MgO [Fm-3m], Cu on Mg's site, neutral, 1 unpaired electron, 1e20 defects/cm³
functional: HSE06 (partly with r²SCAN force constants) + T-matrix and Boltzmann transport
remark: the same calculation in r2SCAN missed its lab check; leaves out scattering by the defect's spin or reorientation; from a small supercell, whose images affect the defect strongly
lattice thermal conductivity at 200 K: 58.7 W/(m K)
lattice thermal conductivity at 400 K: 32.2 W/(m K)
lattice thermal conductivity at 600 K: 21.2 W/(m K)